Simulation summary

Sc32AuSb31 [Im-3m]
functional: DFT-PBEsol
formation energy: -0.7 eV per atom

MgHf2N3 [C2/m]
functional: DFT-r2SCAN
formation energy: -1.7 eV per atom

RbSc3Te4 [P63/mmc]
functional: DFT-r2SCAN
formation energy: -1.4 eV per atom

ZrAgIn [F-43m]
functional: DFT-r2SCAN
formation energy: -0.2 eV per atom

LiCaBi [Pnma]
functional: DFT-r2SCAN
formation energy: -1.0 eV per atom

perovskite InCrO3
functional: DFT-r2SCAN
formation energy: -2.1 eV per atom

Ag3(CO3)2 [P-1]
functional: DFT-HSE06
formation energy: -0.8 eV per atom

WPd3 [I4/mmm]
functional: DFT-r2SCAN
formation energy: 0.0 eV per atom

NbSe3 [P21/m]
functional: r²SCAN+D4
formation energy: -0.8 eV per atom

ZrTaNi6 [Pmma]
functional: DFT-r2SCAN
formation energy: -0.4 eV per atom

La5RuPb3 [P63/mcm]
functional: DFT-r2SCAN
formation energy: -0.7 eV per atom

SmPd2Si [Pnma]
functional: DFT-r2SCAN
formation energy: -1.0 eV per atom

SrGeTeO6 [P312]
functional: DFT-HSE06
formation energy: -1.8 eV per atom

Ti7VO8(SO4)8 [P1]
functional: HSEsol
formation energy: -2.2 eV per atom

La24In7BO48 [Cm]
functional: r²SCANh
formation energy: -3.3 eV per atom

Mo3Al2C [P4132]
functional: DFT (LDA)
formation energy: -0.2 eV per atom

Mg2PdAl3 [R-3m]
functional: DFT-r2SCAN
formation energy: -0.4 eV per atom

LaRh3PtB [P6/mmm]
functional: DFT-r2SCAN
formation energy: -0.7 eV per atom

BaTi4O9 [Pmmn]
functional: r²SCAN+U
formation energy: -3.4 eV per atom

Pd2F5 [P-1]
functional: DFT-r2SCAN
formation energy: -1.4 eV per atom

Sn3WO6 [C2/c]
functional: r²SCAN+rVV10
formation energy: -1.6 eV per atom

DyGa3 [Pm-3m]
functional: DFT-r2SCAN
formation energy: -0.6 eV per atom

Na3CuCl4 [Pmn21]
functional: DFT-r2SCAN
formation energy: -1.6 eV per atom

La3HgO2 [Immm]
functional: DFT-r2SCAN
formation energy: -2.2 eV per atom

Hf5Al3N [P63/mcm]
functional: DFT-r2SCAN
formation energy: -0.7 eV per atom

TbBiCl6 [Amm2]
functional: r²SCAN+rVV10
formation energy: -2.0 eV per atom

monoclinic Nb6C5
functional: DFT-PBEsol
formation energy: -0.7 eV per atom

InSn2Ge4Te8 [P-1]
functional: r²SCAN+rVV10
formation energy: -0.1 eV per atom

Pb2Zr3O8 [C2/m]
functional: DFT-r2SCAN
formation energy: -2.9 eV per atom

CeAsS [Pnma]
functional: DFT-r2SCAN
formation energy: -1.8 eV per atom

Ga10Si2O19 [Pm]
functional: DFT-r2SCAN
formation energy: -2.2 eV per atom

Ti53AlC27N27 [P1]
functional: DFT-r2SCAN
formation energy: -1.5 eV per atom